DFT results

ordered Hf₀.₅Zr₀.₅N (space group P-6m2) ((0001) plane strained biaxially by +2.4%) was studied in LDA (remark: doubtful), where its average Fermi velocity equals 4.545 10⁵ m/s.
ThSb₂ (thorium diantimonide) (space group P4/nmm) ((110) plane strained biaxially by +1.5%) was studied in PBEsol (remark: without LO-TO splitting), where its ω_max(Γ) equals 147 cm-1.
Within PBEsol, Pb₂FeNbO₆ (space group Pmm2) (antiferromagnetic order between adjacent (010) planes) is found to have a volume per atom of 13 Å³/atom.
Within RPBE, K₂AgNiF₆ (space group Fm-3m) is found to have a DOS near EF (about ±0.2 eV) of 0.164 states/eV per atom, an electron spin polarization in an energy window around EF of 99.49 % and a largest on-site spin moment of 1.125 Bohr magnetons.
Within PBE+D3(BJ), ordered W₀.₇₅Mo₀.₂₅S₂ (space group P-6m2) (shear strain of +1.5% between the [1-100] and [0001] directions) (remark: doubtful) is found to have an electron effective mass of 0.57 m₀.
La₂GaAlO₆ (space group C2/m) ((001) plane strained biaxially by -1%) was studied in LDA, where its calculated bandgap energy equals 3.8 eV.
Sc₄InB₂N₇ (space group Cm) (+1% (001) biaxial strain, out-of-plane dimension fixed) was studied in PBE, where its calculated minimum vertical band gap equals 0.944 eV.
Within r2SCAN+D3(BJ), Nb₂W₂SSe₇ (space group P3m1) is found to have a calculated bandgap energy of 0.0 eV.
AgCuCoSn (space group F-43m) (external pressure of 2.5 GPa) was studied in r2SCAN (remark: doubtful), where its largest on-site spin moment equals 1.610 Bohr magnetons.
PbCdI4 (space group P3m1) was studied in PBE+D3(BJ), where its electron effective mass equals 0.51 m₀.
Within PET-MAD-S 1.6 (machine-learned potential), In₄AlGa₃N₇P (space group Pm) is found to have a volume per atom of 14 Å³/atom.
Within r2SCAN, ordered Ge₀.₂₅Si₀.₇₅O₂ (space group Fmm2) is found to have an electron effective mass of 0.62 m₀.
CsFeRhF₆ (space group Imma) was studied in r2SCAN, where its net magnetic moment μ equals 0.4 Bohr magnetons per atom.
Within PBE, VTaC₂ (space group P-6) ((11-20) plane strained biaxially by +2.4%) is found to have a unit cell dimension c of 6.024 Å, a crystal density of 9.541 g cm⁻³, an avg. NN distance rNN of 2.075 Å, a minimum first-shell distance around Ta of 2.128 Å, a d_max from Ta to its first coordination shell of 2.313 Å and a perpendicular strain ε⊥ along the (11-20) normal of -3.490 %.
CaNbO₃ (space group Pm-3m) (external pressure of 20 GPa) was studied in r2SCAN, where its calculated bandgap energy equals 0.0 eV.
ordered In₀.₅Ga₀.₅N (space group P-4m2) was studied in PBEsol, where its crystal density equals 6.628 g cm⁻³, its avg. NN distance rNN equals 2.014 Å, its lattice constant a equals 3.337 Å, its unit cell dimension c equals 4.783 Å and its average distance from the N site to its 4 nearest neighbors equals 2.056 Å.
Si₂GeO₆ (space group C2) was studied in LDA, where its enthalpy of formation equals -2.6 eV atom⁻¹.
Within PBE, ordered Hf₀.₇₅Ti₀.₂₅N (space group P2₁/m) (+2.4% (100) biaxial strain, out-of-plane dimension fixed) is found to have a DOS near EF (about ±0.4 eV) of 0.339 states/eV per atom.
Cs₂Cd₃P₂Se (space group P6/mmm) was studied in PET-OMat-S+D3(BJ) (machine-learned potential), where its lowest ω_opt(Γ) (< 0 if imaginary) equals -100.2 cm-1.
LaCoO₃ (lanthanum cobalt oxide) (space group Imma) ((010) plane strained biaxially by -4.5%) was studied in PBE, where its net magnetic moment μ equals 0.1 Bohr magnetons per atom. In experiments on LaCoO3 (phase not stated), the saturation moment per atom is 0.12 μB (10 K, tensile-strained epitaxial film on LSAT(110), magnetization curve).
Sc₂InAlO₆ (space group R3) was studied in MACE-MPA-0+D3(BJ) (machine-learned potential) (remark: without LO-TO splitting), where its ω_max(Γ) equals 652 cm-1.
GaAl₂P₃ (space group P3m1) was studied in r2SCAN, where its electron effective mass equals 0.34 m₀.
Within LDA, hexagonal gadolinium(III) oxide (space group P-3m1) is found to have a crystal density of 8.929 g cm⁻³, an avg. NN distance rNN of 2.281 Å, a lattice constant a of 3.679 Å, a unit cell dimension c of 5.751 Å and an average distance from the Gd site to its 7 nearest neighbors of 2.371 Å. When Gd2O3 (cubic, Ia-3) is measured, the density is 7.41 g/cm³.
TaVO₄ (space group Cmmm) was studied in PBE, where its enthalpy of formation equals -2.6 eV atom⁻¹.